Calculated properties

Q: What does r²SCAN give for YMo2Fe2 in I4/mmm, No. 139?
A: The average QTAIM atomic volume of Y is 15.1 Å³, the average QTAIM atomic volume of Mo is 17.9 Å³ and the average QTAIM atomic volume of Fe is 16.8 Å³.

Task: estimate the r²SCAN result for SmRhGe in Pnma, No. 62.
Answer: average QTAIM atomic volume of Sm 18.1 Å³, average QTAIM atomic volume of Rh 21.0 Å³ and average QTAIM atomic volume of Ge 19.1 Å³